Calculated properties

Q: What does r²SCAN+D3(BJ) give for Y2H2SeS3 [Pm, monoclinic] (-1.5% [010] uniaxial strain)?
A: The maximum first-shell bond length around selenium is 2.875 Å and the mean transverse strain ε_trans is 0.347 %.